First-principles data

With rev-vdW-DF2//r2SCAN+rVV10, we obtain for the reaction O-H* + Si2Cl6 → O-Si(SiCl3)Cl2* + HCl (first ligand exchange; SiCl3 = trichlorosilyl) on α-quartz SiO2(0001) with 9.7 geminal silanol groups per nm² (1.44 nm² supercell) (remark: r2SCAN+rVV10 missed its lab check on barriers; a higher saddle may lie on the way; the saddle covers only part of the step) a forward reaction barrier from the adsorbed state of 0.96 eV, a transition-state energy relative to the separated reactants of 0.53 eV, a reverse activation energy from the adsorbed products of 0.92 eV and an Ea,overall incl. desorption (largest energy increase from any state to a later one) of 0.96 eV. With r2SCAN+rVV10//rev-vdW-DF2, we obtain for the reaction NiCl2* → NiCl* + Cl* on Ni/Si-terminated NiSi(111) precovered with 6.9 Cl per nm² (1.16 nm² cell) (remark: this method puts whole depositions too far uphill; the layer rearranges into a higher form than its reference, and a lower one may exist) a reaction energy at infinite separation of the adsorbed species of -0.44 eV. With harmonic transition-state theory on RPBE//rev-vdW-DF2, we obtain for the dissociation of adsorbed SiH3Cl into adsorbed SiH3 and adsorbed Cl on the Si-terminated (011) surface of IrSi (b < a < c setting) precovered with 19.1 Ir per nm² (supercell area of 1.57 nm²) (remark: the path may rise further; only an estimate, as no saddle converged; may be too fast, as any rise to the separated fragments isn't counted; a reactant or product has no intact minimum; further bonds break past the saddle) a log10 of the reaction probability per incident gas molecule at 300 °C of -7.1. With r2SCAN, we obtain for CdTe (F-43m) (biaxial tension, εxx = εyy, σzz = 0, z ⊥ (111)) a d(Cd–Te) of the most stretched bond at biaxial strain ε = 10% of 3.023 Å, a d(Cd–Te) of the most stretched bond at biaxial strain ε = 12% of 3.069 Å and a d(Cd–Te) of the most stretched bond at biaxial strain ε = 14% of 3.116 Å. Calculations on hexagonal InN (P63mc) in which C substitutes for 1.39% of the In (dopant concentration 4.5×10²⁰ cm⁻³) (periodic neutral dopants, r2SCAN lattice of the undoped material, dopant site symmetry m, SOC not included) with TASK on r2SCAN geometries (remark: not checked against measurements) yield an E(lowest split CBM level, doped) − E_CBM(undoped) of -0.266 eV, a spectral weight of the lowest CBM-derived level of 10 %, a dopant-induced shift of the second-lowest CBM sublevel of -0.041 eV and a spectral weight of the first excited sublevel of the split conduction band minimum (CBM) of 86 %. With r2SCAN+rVV10, we obtain for the etch step (*Si)2(*SiH)SiH + CF3(g) → (*Si)2(*SiH)Si• + CHF3(g) (CF3• taking H) on (100) silicon with a 2×1 dimer reconstruction and every dimer atom singly H-terminated (cell area 1.18 nm²) (remark: not checked against measurements) an E_ads of the reactant (negative if bound) of -0.17 eV, an E(separated products) − E(separated reactants) of -1.13 eV, an adsorbed product complex energy with respect to the isolated reactants of -1.34 eV and a desorption energy of the gas-phase product of 0.21 eV. Calculations on Al(CH3)2ClF(a) → Al(CH3)2Cl(a) + F(a) on RuAl(110)-Al/Ru with r2SCAN+rVV10//rev-vdW-DF2 (remark: the same calculation in rev-vdW-DF2 missed its lab check; an adsorbate has partly split; only an estimate, as no saddle converged; the slab's lower magnetic state isn't used) yield an activation energy from the adsorbed reactant of 0.91 eV. Calculations on an O atom (bonded to 4 Zn; to 3 Zn without the defect; 2.50 Å from the defect) at an O vacancy holding two H (charge 0; as two H on metals; the missing O was bonded to 1 Ga and 2 Zn; nearest metals Ga at 1.8 Å, Zn at 2.0 Å, Zn at 2.1 Å, Zn at 2.8 Å and Zn at 3.7 Å) in amorphous Ga-Zn-O with Ga:Zn = 1:1 with HSE06 on r2SCAN geometries (remark: such values missed their lab check; a learned potential made the glass) yield a ¹⁷O quadrupolar coupling constant C_Q of 0.92 MHz.